{"formula": "Bi2Te3", "sg": "P-3c1", "xc": "HSE06 hybrid DFT", "calculated minimum direct band gap [eV]": 1.19, "experiment": "Bi2Te3 (R-3m): smallest direct gap 0.18 eV"}
{"formula": "Pr2TeSe2", "sg": "I-42d", "xc": "HSE06 hybrid DFT", "remark": "4f levels left out", "calculated minimum direct band gap [eV]": 1.67}
{"formula": "ScF2", "sg": "P21/c", "xc": "HSE06 hybrid DFT", "calculated minimum direct band gap [eV]": 1.61}
{"formula": "AlGa3In2As6", "sg": "P2_1", "xc": "HSE06 hybrid DFT", "calculated minimum direct band gap [eV]": 1.32, "calculated energy gap including spin-orbit interaction [eV]": 1.20}
{"formula": "TiAlLaSrO6", "sg": "F-43m", "xc": "HSE06 hybrid DFT", "calculated minimum direct band gap [eV]": 4.46, "calculated energy gap including spin-orbit interaction [eV]": 4.44}
{"formula": "VCuO3", "sg": "P-1", "xc": "r2SCAN+U", "calculated minimum direct band gap [eV]": 1.38}
{"formula": "HgSi2O4", "sg": "R-3m", "xc": "HSE06 hybrid DFT", "calculated minimum direct band gap [eV]": 3.57, "calculated energy gap including spin-orbit interaction [eV]": 2.94, "crystallographic density Dx [g/cm^3]": 4.02, "energy relative to the most stable decomposition products [meV atom⁻¹]": 33}
{"formula": "Mg24PN15", "sg": "R-3", "xc": "r2SCANh", "calculated minimum direct band gap [eV]": 2.51, "crystallographic density Dx [g/cm^3]": 2.71, "energy relative to the most stable decomposition products [meV atom⁻¹]": 40}
{"formula": "TiZnN2", "sg": "Pmc2_1", "xc": "HSE06 hybrid DFT", "calculated minimum direct band gap [eV]": 2.77}
{"formula": "ordered Cd0.5Zn0.5O", "sg": "I-42d", "xc": "HSE06 hybrid DFT", "calculated minimum direct band gap [eV]": 1.48, "crystallographic density Dx [g/cm^3]": 6.25, "energy relative to the most stable decomposition products [meV atom⁻¹]": 30}
{"formula": "SnAu2SrSe4", "sg": "C222_1", "xc": "HSE06 hybrid DFT", "calculated minimum direct band gap [eV]": 1.38, "calculated energy gap including spin-orbit interaction [eV]": 1.23}
{"formula": "KSH", "sg": "P2_1/m", "xc": "HSEsol", "calculated minimum direct band gap [eV]": 4.36, "crystallographic density Dx [g/cm^3]": 1.77, "energy relative to the most stable decomposition products [meV atom⁻¹]": -166, "experiment": "KSH (B22, R-3m): density 1.71 g/cm³"}